Calculated properties

Formula & Case & Theory & Remark & Core-level F 1s binding energy (from the vacuum level of the adsorbate-free surface, calibrated to one measured line) [eV] \\
\hline
Al₂O₃(0001) (α phase, clean surface) & F atom (bonded to Al of the surface; one of 3 alike) of reacted NF3 (split into NO (with O from the slab, with no bond to the surface) and 3 × F (on Al)), adsorbate coverage of 0.73 per nm² & r2SCAN ΔSCF on r2SCAN+rVV10 geometries & its lab check passed, but had no case like this; other products may be lower & 689.37 \\
Si(111) surface with each topmost Si atom capped by one CH₃ & F atom (bonded to Si of the surface) of reacted BF3 (split into CH3BF2 (with CH3 from the slab, with no bond to the surface) and F (on Si)), adsorbate coverage of 0.87 per nm² & HSE06 ΔSCF on r2SCAN+rVV10 geometries & its lab check passed, but had no case like this; other products may be lower & 689.54 \\
amorphous HfO₂ bearing 6.7 OH groups per square nanometer & F atom (bonded to Mo; one of 5 alike) of intact adsorbed MoF6, adsorbate coverage of 0.84 per nm² & HSE06 ΔSCF on r2SCAN+rVV10 geometries & its lab check passed, but had no case like this; one small patch, and a learned potential made the glass; partly dissociated, with a bond stretched by over 18%; a bond of the surface opens & 689.40 \\
amorphous SiO₂ bearing 4.1 OH groups per square nanometer & F atom (bonded to B; accepting 2 H bonds from O) of intact adsorbed BF3, adsorbate coverage of 0.69 per nm² & r2SCAN ΔSCF on r2SCAN+rVV10 geometries & its lab check passed, but had no case like this; one small patch, and a learned potential made the glass; the surface is metastable, as it has a lower form; at best metastable, as a reacted form is lower & 692.41 \\